DFT results

Crystal  Symmetry  Functional  Magnetocrystalline anisotropy coefficient [MJ/m³]  Magnetic anisotropy energy (MAE) [meV per magnetic atom]  μ₀H_a [T]  Hardness parameter κ  Theoretical maximum energy product [kJ/m³]
Co4Pd3  I4/mmm  r2SCAN + spin-orbit coupling  0.78  0.11  1.7  0.87  259